Within MACE-MPA-0 (machine-learned potential), Hf3ZrMoWN6 [R3] is found to have an atomic volume of 11.5 A^3/atom.
Within GGA-PBE, Ta3VO8 (tantalum vanadium oxide) [P2/m, monoclinic] (+2% biaxial strain in the (001) plane) is found to have an atomic volume of 11.9 A^3/atom.